Calculated properties

## CGeSi4 [Cm]
r2SCAN+rVV10 results
density of electronic states g(E) within roughly 0.2 eV on either side of the Fermi level: 0.050 states/eV per atom

## CaK2S4Zr [P2/m, No. 10]
LDA results
calculated Eg^dir: 0.909 eV

## S5Se5V4Zr [P3m1, No. 156]
PBEsol+SOC results
magnetization M: 0.3 Bohr magnetons per atom

## wurtsalt N2ZnZr [P3m1, No. 156], biaxial ε∥ = -1.5%, (0001) plane
PBEsol results
strain-induced change in total energy: 8.237 meV/atom
⟨σ∥⟩ (tension positive): -6.994 GPa